Relaxed structures from a DFT study of La on Hf's site in a stack of amorphous HfO2 between TiN(001) electrodes

They can include metastable forms and reference structures, such as a clean host or a free molecule. Learned potentials proposed many of the starting structures, and made any amorphous part.

A periodic cell (Hf52LaN65O106Ti65), relaxed in r2SCAN:
289
Lattice="10.79 0 0 0 10.79 0 -0.3902 -0.1193 27.2244" pbc="T T T"
N 0.357 0.3 0.047
Ti 2.435 0.699 0.032
N 4.513 1.148 0.035
N 8.661 1.977 0.049
Ti 8.193 4.055 0.048
Ti 1.653 4.914 0.044
Ti 5.731 5.705 0.012
N 7.808 6.138 0.039
N 1.183 6.925 0.019
Ti 3.271 7.33 0.032
Ti 7.355 8.123 0.048
Ti 6.571 1.667 0.053
Ti 10.725 2.298 0.075
Ti 9.886 6.544 0.074
Ti 0.787 9.024 0.089
Ti 4.899 9.872 0.067
Ti 9.109 10.76 0.099
Ti 2.858 9.439 2.043
Ti 0.366 0.32 2.148
N 2.44 0.725 2.115
Ti 4.514 1.14 2.116
N 6.583 1.568 2.119
Ti 8.663 1.979 2.135
N 10.743 2.382 2.111
Ti 2.04 2.79 2.081
N 4.096 3.22 2.072
Ti 6.161 3.626 2.066
N 8.24 4.052 2.114
Ti 10.33 4.467 2.077
N 1.613 4.866 2.097
Ti 3.665 5.295 2.077
N 5.748 5.706 2.077
Ti 7.823 6.127 2.128
N 9.902 6.535 2.129
Ti 1.193 6.933 2.127
N 3.269 7.36 2.097
Ti 5.351 7.783 2.111
N 7.41 8.201 2.103
Ti 9.482 8.601 2.068
N 0.78 9.023 2.139
N 4.922 9.859 2.121
Ti 6.985 10.298 2.059
N 9.079 10.696 2.131
N 0.372 0.315 4.249
Ti 2.447 0.717 4.241
N 4.516 1.147 4.221
Ti 6.596 1.552 4.231
N 8.671 1.971 4.228
Ti -0.044 2.388 4.203
N 2.029 2.804 4.207
Ti 4.1 3.228 4.205
N 6.173 3.635 4.196
Ti 8.249 4.046 4.213
N 10.331 4.461 4.208
Ti 1.624 4.874 4.192
N 3.685 5.291 4.204
Ti 5.75 5.705 4.202
N 7.84 6.123 4.218
Ti 9.918 6.541 4.236
N 1.199 6.952 4.213
Ti 3.269 7.38 4.21
N 5.351 7.785 4.196
Ti 7.433 8.211 4.22
N 9.501 8.614 4.224
Ti 0.786 9.036 4.223
N 2.861 9.448 4.219
Ti 4.933 9.855 4.215
N 7.009 10.274 4.211
Ti 9.084 10.683 4.246
Ti 0.379 0.328 6.35
Ti 4.514 1.171 6.344
N 6.603 1.553 6.321
Ti 8.682 1.978 6.324
Ti 2.017 2.8 6.328
N 4.102 3.219 6.321
Ti 6.18 3.622 6.314
N 8.262 4.039 6.314
Ti 10.353 4.463 6.32
Ti 3.698 5.277 6.339
N 5.769 5.708 6.29
Ti 7.85 6.111 6.323
N 9.926 6.532 6.339
Ti 1.185 6.957 6.294
N 3.281 7.375 6.292
Ti 5.378 7.791 6.28
N 7.447 8.197 6.316
N 0.792 9.038 6.335
N 4.944 9.869 6.326
Ti 7.017 10.263 6.347
N 2.444 0.75 6.355
N -0.042 2.39 6.36
N 1.619 4.882 6.354
Ti 9.529 8.606 6.361
Ti 2.861 9.472 6.391
N 9.095 10.685 6.364
Ti 5.76 5.728 8.347
Ti 3.287 7.362 8.254
Ti 2.434 0.786 8.43
Ti 6.63 1.522 8.366
N 2.017 2.827 8.429
Ti 4.095 3.292 8.396
N 6.186 3.621 8.376
Ti 8.264 3.981 8.365
N 10.349 4.459 8.416
Ti 10.015 6.506 8.412
N 1.222 6.974 8.397
N 5.366 7.794 8.367
Ti 7.444 8.221 8.361
Ti 0.772 9.006 8.39
Ti 4.997 9.831 8.387
Ti 9.101 10.688 8.441
N 0.385 0.328 8.517
N 4.527 1.175 8.469
N 8.671 1.963 8.47
Ti -0.04 2.44 8.5
Ti 1.58 4.891 8.495
N 3.688 5.36 8.512
N 7.858 6.104 8.456
N 9.548 8.598 8.512
N 2.887 9.425 8.527
N 7.035 10.224 8.497
O 8.28 4.075 10.408
O 5.78 5.774 10.405
O 6.897 1.181 10.466
O 10.487 2.274 10.491
O 4.003 3.493 10.475
O 7.703 8.129 10.454
O 0.807 9.184 10.518
O 4.91 9.935 10.535
O 2.405 0.549 10.614
O 1.704 5.217 10.598
Hf 7.744 5.989 10.604
O 9.885 6.492 10.578
O 9.146 10.566 10.643
Hf 2.903 9.311 10.655
Hf 3.805 5.419 10.76
La 4.7 1.542 11.045
Hf 0.377 0.55 11.214
Hf 8.461 2.257 11.185
O 3.418 7.437 11.188
Hf 9.771 8.498 11.172
Hf 6.855 9.859 11.216
Hf 0.578 5.591 12.193
O 5.711 8.451 12.531
O 7.169 3.064 12.62
O 8.331 9.042 12.639
O 7.662 6.139 12.669
O 1.324 1.421 12.822
O 9.572 1.55 12.799
O 4.223 5.482 12.841
O 10.472 7.405 12.797
O -0.099 9.937 12.809
O 6.826 0.252 12.927
O 10.035 4.295 12.946
O 2.654 9.361 12.85
O 1.948 4.071 13.211
O 4.269 1.74 13.28
Hf 3.943 7.571 13.295
O 1.849 6.657 13.551
Hf 7.7 4.472 13.812
Hf 7.16 7.798 13.805
Hf 8.905 10.688 13.818
Hf 2.733 0.499 13.894
Hf 0.418 2.897 14.005
Hf 3.912 3.77 13.965
Hf 0.78 8.508 14.136
O 5.432 7.249 14.719
Hf 5.967 0.793 14.77
O 4.382 10.264 14.791
O 6.035 4.714 14.885
O 2.365 2.24 15.006
O 7.365 9.412 15.02
O 7.928 1.226 15.113
O 2.872 7.92 15.225
O 1.703 10.176 15.244
O 9.915 9.58 15.271
O 8.822 3.889 15.368
O 8.045 6.496 15.36
O -0.197 1.539 15.482
O 5.015 2.436 15.468
O 0.486 4.634 15.477
Hf 1.933 6.029 15.629
O 3.387 4.618 15.68
O 0.192 7.173 15.802
Hf 9.64 5.508 16.421
Hf 6.099 6.176 16.359
Hf 3.726 9.38 16.505
Hf 8.919 2.291 16.624
Hf 3.449 2.594 16.747
Hf 0.309 10.626 16.669
O 6.139 -0.049 16.753
Hf 7.91 9.615 16.967
O 3.307 0.636 17.16
O 4.747 7.715 17.151
O 9.226 0.418 17.388
O 7.234 2.398 17.652
O 10.085 3.607 17.709
O 7.607 5.255 17.674
O 2.036 6.402 17.711
O 1.92 9.288 17.744
O 4.973 5.183 17.831
O 7.205 7.859 17.868
O 2.254 3.641 18.045
O 10.064 9.116 17.994
O 0.985 1.099 18.106
O 4.814 2.539 18.226
O 9.998 6.405 18.281
O 4.447 9.829 18.54
Hf 0.733 7.755 18.562
Hf 5.88 0.829 18.687
Hf 6.34 3.846 18.718
O 7.494 10.405 18.899
Hf 3.236 5.247 18.971
Hf 2.623 0.073 19.085
Hf 0.608 2.87 19.121
Hf 5.359 8.068 19.087
Hf 8.273 6.496 19.42
Hf 9.454 10.373 19.622
O 9.688 1.584 19.799
O 3.759 7.042 19.965
O 6.798 2.115 20.09
O 6.349 6.602 20.12
O 0.658 10.033 20.102
O 4.412 0.967 20.247
O 7.617 4.532 20.217
O 8.605 8.461 20.205
O 4.656 4.245 20.263
O 1.92 1.63 20.417
O 1.108 7.087 20.419
O 2.051 4.377 20.452
O 10.316 3.807 20.572
O 5.901 9.279 20.672
O 3.009 9.631 20.794
Hf 8.497 2.802 20.883
O 9.334 6.234 21.208
Hf 3.407 2.842 21.486
Hf 0.428 5.349 21.521
Hf 5.705 5.367 21.708
Hf 1.46 -0.028 21.845
Hf 2.748 7.635 21.792
Hf 4.68 10.428 21.849
O 9.041 10.603 21.803
Hf 7.622 9.046 21.869
O 3.243 0.952 22.577
O 4.95 3.502 22.706
O 4.14 6.18 22.683
O 6.626 7.23 22.681
O 8.376 2.353 22.79
O 1.689 6.23 22.854
O 4.197 8.676 22.851
O 1.646 9.107 22.927
O 0.517 1.224 23.044
O 2.208 3.541 22.959
O 7.082 4.756 22.995
O 6.42 10.373 22.966
O 10.06 4.783 23.119
Hf 8.53 6.178 23.078
O 8.982 8.184 23.103
Hf 9.422 1 23.604
Hf 2.964 5.221 24.308
Hf 5.175 7.551 24.335
Hf 5.952 3.583 24.598
Hf 1.737 2.372 24.662
Hf 2.353 9.268 24.945
O 5.143 5.548 24.983
O 3.088 7.243 25.007
O 8.585 10.507 24.957
O 6.145 1.609 25.06
O 10.363 2.297 25.063
O 3.626 3.296 25.091
Hf 9.866 4.314 25.11
O 9.28 6.384 25.055
O 6.963 8.277 25.121
Hf 9.24 8.464 25.109
O 4.566 9.546 25.146
Hf 6.419 10.44 25.075
O 2.141 0.492 25.154
O 7.88 3.9 25.228
O 1.208 4.552 25.152
O 0.368 8.922 25.218
N 5.758 3.554 27.043
N 1.636 2.629 27.058
N 2.463 9.289 27.118
Ti 3.709 3.08 27.19
N 9.934 4.329 27.208
N 3.273 5.175 27.164
N 4.954 7.647 27.172
N 9.072 8.514 27.209
N 6.6 10.202 27.179

A periodic cell (Hf52LaN65O106Ti65), relaxed in r2SCAN:
289
Lattice="10.79 0 0 0 10.79 0 -0.3902 -0.1193 27.2244" pbc="T T T"
Ti 2.411 0.69 0.036
N 4.49 1.137 0.041
Ti 1.627 4.905 0.043
Ti 5.709 5.695 0.019
N 7.782 6.126 0.046
N 1.159 6.913 0.021
Ti 3.251 7.318 0.038
N 0.331 0.289 0.05
Ti 6.545 1.653 0.058
N 8.636 1.965 0.055
Ti 10.699 2.289 0.076
Ti 8.172 4.04 0.052
Ti 9.857 6.528 0.076
Ti 7.329 8.113 0.055
Ti 0.765 9.01 0.092
Ti 4.878 9.859 0.067
Ti 9.084 10.751 0.103
Ti 2.829 9.422 2.045
N 2.41 0.71 2.112
Ti 4.486 1.128 2.126
N 6.553 1.553 2.126
Ti 8.63 1.964 2.143
N 10.711 2.368 2.113
Ti 2.009 2.777 2.087
N 4.066 3.206 2.073
Ti 6.132 3.613 2.071
N 8.209 4.037 2.124
Ti 10.295 4.455 2.077
N 1.58 4.853 2.099
Ti 3.635 5.28 2.085
N 5.719 5.691 2.088
Ti 7.792 6.112 2.135
N 9.87 6.52 2.137
Ti 1.16 6.92 2.131
N 3.239 7.345 2.101
Ti 5.323 7.766 2.119
N 7.38 8.186 2.112
Ti 9.45 8.584 2.075
N 0.748 9.008 2.142
N 4.893 9.843 2.122
Ti 6.957 10.282 2.062
N 9.047 10.681 2.136
Ti 0.332 0.302 2.152
Ti 2.413 0.695 4.229
N 4.479 1.128 4.219
Ti 6.559 1.538 4.239
N 8.632 1.954 4.239
Ti 10.706 2.374 4.208
N 1.991 2.786 4.2
Ti 4.061 3.211 4.205
N 6.134 3.615 4.214
Ti 8.209 4.029 4.233
N 10.289 4.444 4.211
Ti 1.576 4.861 4.2
N 3.647 5.273 4.211
Ti 5.718 5.681 4.216
N 7.799 6.105 4.233
Ti 9.874 6.523 4.248
N 1.16 6.937 4.216
Ti 3.236 7.362 4.215
N 5.314 7.765 4.21
Ti 7.393 8.191 4.234
N 9.462 8.597 4.234
Ti 0.748 9.015 4.226
N 2.825 9.43 4.22
Ti 4.9 9.839 4.219
N 6.974 10.256 4.218
N 0.335 0.296 4.25
Ti 9.044 10.663 4.252
Ti 0.34 0.301 6.346
Ti 4.473 1.148 6.318
N 6.56 1.531 6.335
Ti 8.644 1.953 6.338
Ti 1.974 2.774 6.307
N 4.052 3.196 6.329
N 8.21 4.015 6.333
Ti 10.294 4.446 6.327
N 1.567 4.865 6.345
Ti 3.655 5.268 6.346
N 5.722 5.679 6.309
N 9.875 6.516 6.35
Ti 1.143 6.947 6.296
N 3.24 7.357 6.293
Ti 5.334 7.76 6.3
N 7.401 8.177 6.336
N 0.751 9.019 6.343
N 4.905 9.846 6.33
N 2.405 0.724 6.355
N -0.085 2.371 6.352
Ti 6.126 3.592 6.352
Ti 7.79 6.09 6.351
Ti 9.486 8.593 6.376
Ti 2.821 9.448 6.388
Ti 6.977 10.245 6.359
N 9.055 10.665 6.372
Ti 3.249 7.377 8.259
N 4.48 1.152 8.447
Ti 6.552 1.472 8.38
N 1.953 2.797 8.393
Ti 3.967 3.183 8.417
N 6.107 3.568 8.445
Ti 8.243 3.951 8.381
N 10.282 4.436 8.433
Ti 1.492 4.89 8.447
Ti 5.703 5.664 8.369
Ti 9.951 6.495 8.42
N 1.173 6.963 8.393
N 5.319 7.757 8.396
Ti 7.373 8.211 8.391
Ti 0.737 8.983 8.409
Ti 4.953 9.858 8.401
Ti 9.066 10.676 8.446
N 0.346 0.304 8.491
Ti 2.428 0.747 8.459
N 8.644 1.94 8.498
Ti -0.045 2.417 8.463
N 3.618 5.335 8.492
N 7.793 6.078 8.479
N 2.851 9.415 8.524
N 6.999 10.214 8.511
N 9.505 8.587 8.55
O 3.683 3.444 10.425
O 6.929 1.195 10.498
O 10.58 2.277 10.489
O 8.129 3.996 10.461
O 5.712 5.519 10.473
O 7.61 8.147 10.477
O 0.791 9.15 10.52
O 4.891 9.962 10.511
O 2.351 0.528 10.563
O 1.563 5.262 10.582
Hf 7.681 5.995 10.607
O 9.79 6.48 10.607
Hf 3.608 5.43 10.661
Hf 2.957 9.371 10.662
O 9.171 10.643 10.656
Hf 8.667 2.172 11.141
Hf 0.442 0.5 11.204
La 5.595 2.842 11.231
O 3.42 7.431 11.155
Hf 9.729 8.508 11.159
Hf 6.742 9.933 11.247
Hf 0.507 5.619 12.221
O 5.681 8.491 12.553
O 8.317 9.055 12.623
O 7.623 6.137 12.67
O 1.306 1.408 12.823
O 7.37 3.036 12.754
O 4.189 5.37 12.764
O 10.468 7.436 12.804
O 2.684 9.358 12.822
O -0.093 9.932 12.797
O 9.623 1.568 12.853
O 6.886 0.285 12.985
O 4.217 1.887 12.969
O 9.967 4.324 12.978
O 1.807 4.077 13.133
Hf 3.958 7.514 13.26
O 1.872 6.663 13.537
Hf 2.861 0.538 13.716
Hf 7.164 7.805 13.788
Hf 8.934 10.667 13.811
Hf 3.668 3.711 13.861
Hf 7.833 4.526 13.893
Hf 0.364 2.858 13.995
Hf 0.843 8.54 14.121
O 5.455 7.161 14.669
O 4.443 10.343 14.742
Hf 6.069 0.808 14.825
O 2.399 2.253 14.914
O 7.397 9.38 15.036
O 6.24 4.703 15.057
O 8.039 1.174 15.191
O 2.934 7.958 15.177
O 1.765 10.237 15.159
O 4.998 2.414 15.321
O 8.163 6.52 15.338
O 9.954 9.62 15.289
O 8.963 3.876 15.407
O -0.108 1.579 15.538
O 0.556 4.7 15.476
O 3.404 4.622 15.633
Hf 2.003 6.086 15.666
O 0.274 7.237 15.821
Hf 9.73 5.542 16.437
Hf 6.191 6.2 16.375
Hf 3.776 9.445 16.454
Hf 0.41 10.653 16.641
Hf 9.013 2.304 16.686
Hf 3.503 2.618 16.692
O 6.18 -0.04 16.753
Hf 8.003 9.634 16.954
O 3.312 0.671 17.122
O 4.798 7.778 17.11
O 9.326 0.431 17.432
O 7.303 2.415 17.661
O 10.169 3.638 17.745
O 7.681 5.273 17.696
O 2.092 6.426 17.731
O 1.972 9.315 17.706
O 5.026 5.231 17.839
O 7.262 7.878 17.851
O 2.327 3.637 18.038
O 10.107 9.116 17.981
O 1.028 1.111 18.13
O 4.888 2.547 18.143
O 10.063 6.43 18.298
O 4.483 9.873 18.514
Hf 0.782 7.8 18.572
Hf 5.933 0.84 18.691
Hf 6.388 3.866 18.705
O 7.55 10.423 18.875
Hf 3.282 5.249 18.97
Hf 2.667 0.097 19.073
Hf 0.673 2.889 19.147
Hf 5.386 8.092 19.054
Hf 8.314 6.523 19.414
Hf 9.508 10.395 19.595
O 9.736 1.604 19.819
O 3.801 7.057 19.956
O 6.833 2.13 20.086
O 6.387 6.638 20.105
O 0.704 10.012 20.088
O 4.439 1.003 20.231
O 4.692 4.24 20.25
O 7.629 4.552 20.236
O 8.653 8.485 20.192
O 1.949 1.629 20.434
O 2.073 4.379 20.441
O 1.147 7.102 20.428
O 10.343 3.826 20.579
O 5.944 9.323 20.63
O 3.048 9.642 20.779
Hf 8.532 2.819 20.89
O 9.361 6.256 21.207
Hf 3.438 2.844 21.493
Hf 0.447 5.37 21.519
Hf 5.745 5.381 21.689
Hf 1.494 -0.028 21.839
Hf 2.784 7.635 21.784
Hf 7.652 9.058 21.846
Hf 4.712 10.436 21.831
O 9.071 10.612 21.799
O 3.278 0.949 22.573
O 4.973 3.497 22.705
O 4.166 6.169 22.677
O 6.649 7.236 22.658
O 8.408 2.36 22.793
O 4.255 8.669 22.809
O 1.717 6.23 22.851
O 1.692 9.108 22.925
O 2.222 3.536 22.958
O 7.094 4.769 23.004
O 6.445 10.376 22.959
O 0.537 1.208 23.05
O 10.074 4.799 23.119
Hf 8.544 6.192 23.072
O 8.991 8.199 23.107
Hf 9.433 0.98 23.594
Hf 2.962 5.218 24.309
Hf 5.174 7.545 24.316
Hf 5.94 3.579 24.601
Hf 1.728 2.369 24.66
O 5.132 5.541 24.989
O 3.088 7.242 24.997
Hf 2.335 9.263 24.96
O 8.574 10.506 24.962
O 6.122 1.601 25.064
O 10.356 2.29 25.06
O 3.618 3.288 25.095
Hf 9.849 4.303 25.102
O 9.259 6.378 25.058
O 6.95 8.267 25.121
Hf 9.219 8.461 25.118
O 4.553 9.533 25.134
Hf 6.406 10.435 25.069
O 2.131 0.487 25.161
O 7.865 3.882 25.235
O 1.199 4.543 25.152
O 0.35 8.915 25.214
N 1.614 2.619 27.063
N 5.736 3.543 27.053
N 2.44 9.279 27.126
Ti 3.688 3.069 27.195
N 9.91 4.316 27.205
N 3.25 5.164 27.169
N 4.929 7.637 27.184
N 9.048 8.503 27.217
N 6.577 10.19 27.178

A periodic cell (Hf52LaN65O106Ti65), relaxed in r2SCAN:
289
Lattice="10.79 0 0 0 10.79 0 -0.3902 -0.1193 27.2244" pbc="T T T"
Ti 2.418 0.702 0.039
N 4.495 1.143 0.045
Ti 5.718 5.698 0.02
N 1.167 6.918 0.03
Ti 3.258 7.324 0.042
N 0.34 0.295 0.056
Ti 6.55 1.657 0.062
N 8.645 1.97 0.059
Ti 10.711 2.293 0.082
Ti 8.175 4.046 0.054
Ti 1.634 4.901 0.052
N 7.789 6.13 0.051
Ti 9.865 6.534 0.083
Ti 7.335 8.122 0.057
Ti 0.774 9.017 0.097
Ti 4.886 9.862 0.071
Ti 9.091 10.755 0.106
N 2.417 0.719 2.121
Ti 4.492 1.135 2.126
N 6.562 1.562 2.124
Ti 8.64 1.973 2.146
N 10.72 2.377 2.121
Ti 2.017 2.786 2.091
N 4.074 3.215 2.083
Ti 6.139 3.624 2.079
N 8.218 4.047 2.126
Ti 10.307 4.465 2.087
N 1.59 4.862 2.11
Ti 3.643 5.292 2.091
N 5.727 5.702 2.092
Ti 7.802 6.124 2.141
N 9.881 6.53 2.142
Ti 1.169 6.929 2.138
N 3.248 7.355 2.111
Ti 5.332 7.775 2.123
N 7.389 8.195 2.117
Ti 9.46 8.594 2.081
N 0.757 9.017 2.149
Ti 2.837 9.431 2.056
N 4.901 9.852 2.13
Ti 6.965 10.288 2.067
N 9.056 10.689 2.139
Ti 0.343 0.31 2.156
Ti 2.415 0.712 4.242
N 4.49 1.139 4.221
Ti 6.57 1.546 4.228
N 8.643 1.969 4.236
Ti 10.719 2.388 4.217
N 2 2.8 4.216
Ti 4.076 3.222 4.217
N 6.149 3.631 4.205
Ti 8.217 4.044 4.232
N 10.304 4.458 4.227
Ti 1.599 4.873 4.206
N 3.659 5.289 4.215
Ti 5.724 5.702 4.218
N 7.812 6.12 4.239
N 1.174 6.947 4.231
Ti 3.243 7.371 4.232
N 5.325 7.781 4.219
Ti 7.407 8.209 4.239
N 9.473 8.609 4.241
Ti 0.757 9.028 4.239
N 2.835 9.44 4.234
Ti 4.908 9.853 4.228
N 6.982 10.27 4.227
N 0.343 0.311 4.259
Ti 9.893 6.535 4.255
Ti 9.056 10.678 4.252
N 2.409 0.737 6.346
Ti 4.483 1.131 6.331
N 6.574 1.55 6.332
Ti 8.655 1.978 6.326
Ti 1.966 2.797 6.333
N 4.071 3.22 6.295
Ti 6.171 3.622 6.313
N 8.234 4.041 6.34
Ti 10.311 4.463 6.348
Ti 3.664 5.306 6.34
N 5.736 5.707 6.318
Ti 1.157 6.948 6.32
N 3.25 7.375 6.327
Ti 5.348 7.795 6.314
N 7.415 8.199 6.343
N 4.916 9.856 6.343
Ti 0.349 0.326 6.359
N -0.08 2.39 6.373
N 1.59 4.878 6.374
Ti 7.812 6.117 6.354
N 9.893 6.532 6.358
Ti 9.493 8.604 6.383
N 0.76 9.03 6.356
Ti 2.835 9.454 6.405
Ti 6.986 10.262 6.372
N 9.064 10.682 6.376
Ti 4.077 3.26 8.232
Ti 3.272 7.319 8.318
Ti 2.368 0.784 8.412
N 4.482 1.181 8.441
Ti 6.6 1.536 8.399
N 8.626 1.971 8.433
N 6.129 3.61 8.408
Ti 8.191 3.969 8.4
N 10.316 4.464 8.448
Ti 5.675 5.705 8.385
Ti 9.988 6.495 8.425
N 1.194 6.96 8.429
N 5.334 7.788 8.398
Ti 7.404 8.234 8.4
Ti 0.745 8.996 8.415
Ti 4.963 9.866 8.422
N 0.341 0.334 8.526
Ti -0.102 2.455 8.523
N 2.003 2.818 8.483
Ti 1.601 4.882 8.535
N 7.802 6.104 8.486
N 9.514 8.603 8.537
N 2.862 9.416 8.527
Ti 9.065 10.713 8.462
N 3.667 5.284 8.597
N 6.999 10.25 8.551
O 2.34 0.57 10.519
O 6.752 1.353 10.516
O 10.324 2.298 10.509
O 8.156 4.068 10.498
O 5.687 5.714 10.46
O 9.826 6.508 10.548
O 7.646 8.181 10.487
O 0.79 9.181 10.53
O 1.76 5.209 10.608
Hf 7.645 6.018 10.612
O 4.881 10.051 10.572
O 9.099 10.622 10.629
Hf 2.906 9.331 10.668
La 4.422 1.716 10.941
Hf 3.769 5.493 11.116
Hf 9.71 8.564 11.149
Hf 0.354 0.623 11.211
O 3.62 7.523 11.161
Hf 6.878 10.005 11.237
Hf 8.301 2.312 11.43
O 4.241 3.722 11.96
Hf 0.403 5.689 12.042
O 5.901 8.73 12.649
O 8.411 9.2 12.64
O 1.482 1.522 12.722
O 7.621 6.261 12.651
O 10.262 7.449 12.8
O 2.698 9.43 12.797
O -0.01 10.04 12.818
O 7.211 0.522 12.853
O 9.691 1.695 12.861
O 6.992 3.337 12.911
O 9.886 4.376 12.929
O 1.792 6.866 13.078
O 4.525 1.175 13.188
O 1.639 4.395 13.23
O 4.242 5.871 13.189
Hf 4.17 7.909 13.396
Hf 9.083 0.032 13.934
Hf 2.791 0.467 13.9
Hf 4.948 3.873 13.889
Hf 8.052 4.712 13.885
Hf 7.434 7.892 13.871
Hf 0.479 2.858 14
Hf 0.81 8.449 14.064
Hf 6.057 0.597 14.649
Hf 2.123 5.669 14.791
O 5.72 7.455 14.834
O 4.425 10.007 14.806
O 2.267 2.074 15.012
O 6.301 4.85 15.006
O 7.471 9.629 14.982
O 7.928 1.369 15.117
O 2.951 7.715 15.107
O 10.536 1.34 15.348
O 5.157 2.324 15.295
O 8.3 6.519 15.313
O 9.989 9.43 15.272
O 1.778 10.007 15.256
O 9.048 3.93 15.427
O 3.604 4.407 15.378
O 0.421 6.872 15.448
O 0.754 4.37 15.575
Hf 10.032 5.453 16.434
Hf 6.21 6.319 16.486
Hf 3.628 9.251 16.496
Hf 8.951 2.281 16.625
Hf 3.511 2.61 16.557
Hf 0.351 10.532 16.659
O 6.219 -0.014 16.754
Hf 7.911 9.64 17
O 3.322 0.613 17.076
O 4.679 7.653 17.222
O 9.265 0.398 17.362
O 7.344 2.441 17.71
O 10.19 3.608 17.72
O 7.594 5.281 17.748
O 4.972 5.171 17.761
O 7.167 7.86 17.811
O 1.916 9.269 17.786
O 1.94 6.409 17.913
O 2.358 3.549 17.988
O 10.093 9.107 17.989
O 0.983 1.054 18.093
O 4.887 2.51 18.074
O 10.026 6.463 18.268
O 4.469 9.837 18.494
Hf 5.898 0.832 18.656
Hf 6.325 3.858 18.704
Hf 0.761 7.779 18.733
Hf 3.205 5.229 18.861
O 7.527 10.405 18.906
Hf 2.672 0.108 19.023
Hf 0.665 2.855 19.119
Hf 5.293 8.064 19.137
Hf 8.296 6.463 19.414
Hf 9.486 10.372 19.597
O 9.722 1.573 19.785
O 3.766 7.013 20.028
O 6.789 2.092 20.093
O 6.367 6.62 20.108
O 0.657 9.946 20.121
O 4.404 0.99 20.206
O 4.666 4.223 20.236
O 8.626 8.443 20.186
O 7.582 4.523 20.258
O 1.924 1.596 20.411
O 2.04 4.338 20.395
O 10.32 3.796 20.554
O 1.089 7.093 20.583
O 5.921 9.306 20.652
O 3.035 9.629 20.772
Hf 8.5 2.781 20.854
O 9.343 6.198 21.209
Hf 3.42 2.837 21.45
Hf 0.451 5.302 21.544
Hf 5.715 5.353 21.674
Hf 1.482 -0.055 21.816
Hf 2.764 7.601 21.829
Hf 7.637 9.038 21.842
Hf 4.688 10.436 21.829
O 9.051 10.596 21.796
O 3.263 0.951 22.565
O 4.952 3.486 22.692
O 4.172 6.165 22.715
O 6.644 7.233 22.663
O 8.401 2.354 22.77
O 4.234 8.677 22.835
O 2.201 3.528 22.932
O 1.719 6.182 22.897
O 1.681 9.105 22.943
O 0.533 1.19 23.041
O 7.059 4.768 23.021
O 6.43 10.366 22.963
O 10.058 4.767 23.133
Hf 8.532 6.172 23.067
O 8.989 8.179 23.103
Hf 9.426 0.978 23.577
Hf 2.963 5.215 24.332
Hf 5.181 7.54 24.315
Hf 1.724 2.36 24.621
Hf 5.94 3.582 24.58
O 5.14 5.537 25.011
O 3.093 7.244 25.014
Hf 2.347 9.269 24.953
O 8.579 10.503 24.955
O 6.13 1.605 25.07
O 10.362 2.283 25.057
O 3.616 3.28 25.09
Hf 9.851 4.296 25.111
O 9.269 6.375 25.058
O 6.957 8.268 25.127
Hf 9.229 8.456 25.108
O 4.561 9.537 25.15
Hf 6.411 10.437 25.062
O 2.137 0.492 25.169
O 7.867 3.881 25.239
O 1.201 4.52 25.162
O 0.359 8.915 25.226
N 1.618 2.625 27.086
N 5.741 3.545 27.065
N 2.448 9.286 27.131
Ti 3.689 3.075 27.192
N 9.914 4.322 27.215
N 3.254 5.168 27.173
N 4.936 7.643 27.195
N 9.056 8.506 27.214
N 6.582 10.197 27.178
